First-principles data

Ce2HfTaN5 (Cmc21); r2SCAN; calculated band gap with spin-orbit coupling 0.00 eV
SnGaMgS₄ (Imma); HSE06; calculated band gap with spin-orbit coupling 0.00 eV
FrHPo (Amm2); HSE06; calculated band gap with spin-orbit coupling 0.00 eV
Sn₂Ga₃In (Cmmm); r2SCAN; calculated band gap with spin-orbit coupling 0.00 eV
Bi₄HfSc₃ (Cmmm); r²SCAN+rVV10; calculated band gap with spin-orbit coupling 0.00 eV
AuPt₄Ni₅ (P4/mmm); r2SCAN; calculated band gap with spin-orbit coupling 0.00 eV
Pt6CuAl (P4/mmm); r2SCAN; calculated band gap with spin-orbit coupling 0.00 eV
Al₂RhTa₃C (Fd3̄m); r2SCAN; calculated band gap with spin-orbit coupling 0.00 eV
GaIn₂Au (R3m); r2SCAN; calculated band gap with spin-orbit coupling 0.00 eV
SnRhSb (P2₁/c); r2SCAN; calculated band gap with spin-orbit coupling 0.00 eV
Y2Pd3GaSn4 (P-4m2); r2SCAN; calculated band gap with spin-orbit coupling 0.00 eV
Sn₂SrBa₂Sb₄ (C2/m); HSE06; calculated band gap with spin-orbit coupling 0.00 eV
Ta5Ni4As4 (I4/m); r2SCAN; calculated band gap with spin-orbit coupling 0.00 eV
LaRhSb2 (P4/nmm); r²SCAN+rVV10; calculated band gap with spin-orbit coupling 0.00 eV
Al₈Cu₄Yb (I4/mmm); r2SCAN; calculated band gap with spin-orbit coupling 0.00 eV
U₃PbRb₄O₁₂ (Im3̄m); HSE06; calculated band gap with spin-orbit coupling 3.05 eV
ZrHf₃Sb₂P₂ (P3m1); r2SCAN; calculated band gap with spin-orbit coupling 0.00 eV
AuAg₂Sb (P4/mmm); HSE06; calculated band gap with spin-orbit coupling 0.00 eV
W₃ScB₄ (Pmm2); r2SCAN; calculated band gap with spin-orbit coupling 0.00 eV
Pt₄MoW (P4/mmm); r2SCAN; calculated band gap with spin-orbit coupling 0.00 eV
Bi₄YLa₂Ca (P2/m); r²SCAN+rVV10; calculated band gap with spin-orbit coupling 0.00 eV
AuCu₅Pd₆ (Cmmm); r2SCAN; calculated band gap with spin-orbit coupling 0.00 eV
Ga₆ZrHf (P4/mmm); r2SCAN; calculated band gap with spin-orbit coupling 0.00 eV
BiInCa₂Sb (P2₁/m); r²SCAN+rVV10; calculated band gap with spin-orbit coupling 0.00 eV
Ir₃ZrSc₂ (P4/mmm); r2SCAN; calculated band gap with spin-orbit coupling 0.00 eV
AlAu₄ (Cmmm); r2SCAN; calculated band gap with spin-orbit coupling 0.00 eV [experiment: AlAu4 (P213): band gap = 0 eV (a metal, no gap)]
IrHfBiO₆ (P3̄1c); r2SCAN; calculated band gap with spin-orbit coupling 0.00 eV
Au₂SrBaSb₂ (P3̄m1); HSE06; calculated band gap with spin-orbit coupling 0.00 eV
Pd₃IrSr₂Sb₄ (P4̄m2); r2SCAN; calculated band gap with spin-orbit coupling 0.00 eV
Al₃AgTa₂ (P6₃/mmc); r2SCAN; calculated band gap with spin-orbit coupling 0.00 eV
In₂Pt₉Y (P4/mmm); r2SCAN; calculated band gap with spin-orbit coupling 0.00 eV
CuTlTeS₃ (Cmcm); HSE06; calculated band gap with spin-orbit coupling 0.00 eV